Formula  Space group  System  Functional  Result
monoclinic ordered In0.5Ga0.25Al0.25As0.75P0.25  Cm  -  PBEsol  calculated lowest direct bandgap 0.450 eV
orthorhombic La2GaAl2As  Imm2  (010) facet, 6.5 Å film  r2SCAN  density of electronic states g(E) within roughly 0.2 eV on either side of the Fermi level 0.520 states/eV per atom
tetragonal RuCoPtNi  P4mm  -  r2SCAN  density of electronic states g(E) within roughly 0.4 eV on either side of the Fermi level 1.088 states/eV per atom; near-E_F spin polarization -11.98 %; maximum site-projected spin moment 1.825 μB
tetragonal NbW2  I4/mmm  neutral vacant W site, 27-atom cell  PBE  mean radial shift ⟨Δr⟩ of the defect's first neighbours (negative if inward) -0.055 Å; maximum atomic displacement in the host lattice 0.075 Å